Computed values

vacuum-separated HfO2 (112) slab containing 4 cation planes and constructed from the tetragonal structure (space group P42/nmc), indexed on a 3.6 × 3.6 × 5.2 Å cell, bare
functional: r²SCAN+rVV10
remark: not checked against measurements; the film left that phase as it relaxed, and what it became depends on the search
mean cation–O bond length for 3-coordinate O at the surface: 2.13 Å
average Bader charge of surface O_3c: -1.31 e